DFT results

Crystal, Symmetry, Case, Method, Remark, Result
ScTiNi, #62, "substitutional tantalum on the scandium site, 1/8 substitution", N12, -, substitution energy E_sub 0.76 eV
Sc5Si3, #193, "substitutional molybdenum on the scandium site (15-fold site), 1/20 substitution", r2SCAN, -, substitution energy E_sub 1.47 eV
Na4MoN2S2, P-1, -, r2SCAN, doubtful, CBM effective mass 2.45 m₀
CaBiO2I, #63, "substitutional fluorine on the oxygen site, 1/12 substitution", r2SCAN+D3(BJ)-ATM, -, substitution energy E_sub 0.53 eV
W3CrB4, #44, -, SevenNet-0 (machine-learned potential), -, formation energy from the elements -0.49 eV/atom
ScInAl2N4, C2/m, "(010) surface, 4.6 Å film", PET-OMat-S (machine-learned potential), -, γ_surf 2.26 J/m^2
kesterite CuAgZnSnS4, -, -, vdW-DF-cx, -, V/N 21.5 Å^3/atom
Na2AgP, Cmcm, "Hg substituting for Na, 1 in 16", SOGGA, doubtful: it includes the strain energy of another functional's geometry, substitution energy E_sub 1.16 eV
La2Pt3NiGa4, #115, "neutral gallium self-interstitial, 30-atom simulation cell", HSE06, -, density of electronic states g(E) within roughly 0.4 eV on either side of the Fermi level 0.467 states/eV per atom
ordered Ga0.75Al0.25Se0.625S0.375, #156, "substitutional phosphorus on the sulfur site (site 2 of 3), 1/9 substitution", HSE06+D3(BJ), -, computed HOMO-LUMO gap 0.694 eV; total spin magnetic moment of the cell 1 μB; largest single-site spin moment (m_max) 0.269 μB
LaNiN, #131, -, MACE-MPA-0 (machine-learned potential), -, G_VRH 37.98 GPa; Young's modulus (Voigt–Reuss–Hill average) 102.2 GPa; C11 219.2 GPa; C12 74.80 GPa; C13 60.94 GPa; C33 171.2 GPa
InSb, #63, "substitutional cobalt on the indium site (site 1 of 2), 8.33% Co-doped", PBEsol, -, density of electronic states g(E) within roughly 0.4 eV on either side of the Fermi level 0.474 states/eV per atom
YLuS3, #63, "(110) surface plane, t_film = 10.7 Å", r2SCAN+rVV10, -, computed minimum direct band gap 1.592 eV
Mg4Ce2PtCu, #38, -, PET-OMat-S (machine-learned potential), -, Debye temperature from elastic wave velocities 259.9 K
In4Ga2P5As, Cm, "neutral P vacancy (site 5 of 5), 36-atom cell, from the pure elements", r2SCAN+D3(BJ), doubtful: it includes the strain energy of another functional's geometry, E_f 3.23 eV
ZrRh3Zn2, #164, "(10-10) surface plane, t_film = 7.5 Å", r2SCAN, -, average nearest-neighbor distance ⟨dNN⟩ 2.557 Å; z_max − z_min of the slab's atomic positions 6.178 Å; minimum nearest-neighbour distance 2.495 Å
Rh7Ni2, #162, "(10-10) surface plane, t_film = 7.9 Å", r2SCAN+rVV10, -, density of electronic states g(E) within roughly 0.2 eV on either side of the Fermi level 1.379 states/eV per atom; spin polarization ratio near the Fermi energy 0.27 %; largest single-site spin moment (m_max) 1.049 μB
AcSbOSe2, #129, "ultrathin sheet, N = 2 layers", rVV10, -, WF 5.29 eV
HfFePd6, P63/mmc, "neutral Pd vacancy (site 2 of 2), 32-atom cell, from the pure elements", PBEsol, -, E_f 2.00 eV
CaZr2Zn6, #191, "neutral vacant zirconium site, 27-atom cell, chemical potentials of the pure elements", r2SCAN, doubtful: the cell's symmetry or starting geometry may have kept it from a lower structure, E_f 3.03 eV
Mg5Zn3O8, I4/mmm, "Al substituting for Mg (site 2 of 2), 1 in 10", HSE06, doubtful, total spin magnetic moment of the cell 0.250 μB; largest single-site spin moment (m_max) 0.042 μB
Hf3W3C4Si2, #156, -, MS2, doubtful: it includes the strain energy of another functional's geometry, formation energy from the elements -0.32 eV/atom
ordered In0.875Ga0.125As, #119, "substitutional zinc on the indium site (site 3 of 3), 1/14 substitution", SG4, -, substitution energy E_sub 0.46 eV
VPt3, P63/mmc, "(0001) surface, 4.5 Å film", r2SCAN, -, γ_surf 1.78 J/m^2
Rh6CrReAs8, #8, -, HSE06, doubtful: it includes the strain energy of another functional's geometry, enthalpy of mixing ΔH_mix from the Pm end members Rh3ReAs4 and Rh3CrAs4 -12.79 meV atom⁻¹
LaZnAl, #62, "(110) surface plane, t_film = 7.9 Å", HISS, -, computed band gap Eg 0.00 eV
Si2GeSn, P-3m1, "Bi substituting for Ge, 1 in 8", HSE06, doubtful: it includes the strain energy of another functional's geometry, substitution energy E_sub 1.30 eV
HfZr5FeAs2, #38, -, PBEsol, -, V/N 18.6 Å^3/atom
Y4Rh3Au, P4/mmm, -, r2SCAN+SOC, -, density of electronic states g(E) within roughly 0.4 eV on either side of the Fermi level 0.520 states/eV per atom
TaSn2, #140, "neutral antisite tantalum on the tin sublattice, 24-atom simulation cell, Sn-rich chemical potentials", optPBE-vdW, doubtful: it includes the strain energy of another functional's geometry, E_f 0.94 eV
Cr5Mn, -, "(100) slab, ~13 Å thick ({100} of the parent cubic lattice), outermost Cr replaced by Ti", PBEsol, doubtful, net magnetization 0.00 Bohr magnetons per atom
CaMg2Cu2, I4/mmm, -, PBEsol, -, lowest Γ-point phonon frequency excluding acoustic modes (imaginary reported as negative) 113.6 cm^-1